First-principles data

Calculations on LiSr2TcO6 (P21/c) with r2SCAN with spin–orbit coupling yield a r2SCAN-calculated gap including spin-orbit effects of 1.44 eV.
Calculations on DyTmAg2Se4 (Cmm2) with r2SCAN shifted to the HSE06 gap yield a zero-frequency electronic refractive index of 2.75, a high-frequency dielectric constant ε_∞ of 7.56, a n at 589 nm of 3.06, a Δn(λ → ∞) of 0.076, a birefringence at a wavelength of 589 nm of 0.044 and a lowest photon energy with direct absorption coefficient α_dir ≥ 1 μm⁻¹ of 2.36 eV.
With r²SCAN, we obtain for Pt3Bi4 (C2/m) a real part of the dielectric function at 633 nm of -13 and an imaginary relative permittivity (2nk) at 633 nm of 22.
Calculations on NbCrGaC (P-3m1) with r²SCAN yield a maximum spin moment within an atomic sphere of 2.10 μB.
Calculations on AgNi2Se3 (P-3m1) with r²SCAN yield an imaginary part of the interband dielectric function at 0.5 eV of 32, an imaginary part of the interband dielectric function at 0.75 eV of 22, an imaginary part of the interband dielectric function at 1 eV of 19, an imaginary part of the interband dielectric function at 1.25 eV of 23, an imaginary part of the interband dielectric function at 1.5 eV of 23 and an imaginary part of the interband dielectric function at 2 eV of 21.
Calculations on Y2ZnPtO6 (P21/c) with r²SCAN yield a binding energy per atom relative to free atoms (SOC included) of 5.68 eV/atom.
Calculations on Zr2Te (C2/m) with r²SCAN yield a DOS at the Fermi level of 0.49 per eV per atom.
With r²SCAN, we obtain for NaAmO2 (I41/amd) an imaginary part of the interband dielectric function at 0.5 eV of 9.6, an imaginary part of the interband dielectric function at 0.75 eV of 9.5, an imaginary part of the interband dielectric function at 1 eV of 2.8, an imaginary part of the interband dielectric function at 1.25 eV of 3.3, an imaginary part of the interband dielectric function at 1.5 eV of 1.7 and an imaginary part of the interband dielectric function at 2 eV of 0.05.
Calculations on LaMnCoGe2 (I-4m2) with r²SCAN yield a maximum spin moment within an atomic sphere of 3.54 μB.
Calculations on strontium metavanadate (SrV2O6) (Pnma) with GW (G₀W₀@r2SCAN) yield a theoretical band gap of 4.8 eV.
Calculations on YbPdGe (Imm2) with r²SCAN yield an average Bader charge of Yb of 1.46 e, an average Bader charge of Pd of -0.94 e and an average Bader charge of Ge of -0.51 e.
Calculations on Cs2ScTe3O12 (R-3m) with HSE06 yield a theoretical band gap of 0.0 eV.
With r²SCAN, we obtain for Au6InO8Cl (Fm-3m) an imaginary part of the interband dielectric function at 3 eV of 7.9 and an imaginary part of the interband dielectric function at 5 eV of 4.1.
Calculations on Cs3UF6 (C2/m) with r2SCAN+U yield a d_NN(U–F) of 2.33 Å and a d_NN(Cs–F) of 2.91 Å.
Calculations on Ti4Ni3Zn2 (C2/m) with r²SCAN yield a magnetisation μ_0M of 0.27 T and a Fermi-level spin polarization of 2 %.
Calculations on barium thiosilicate (Ba2SiS4) (Ama2) with r2SCAN+rVV10 yield a formation energy of -1.8 eV/atom.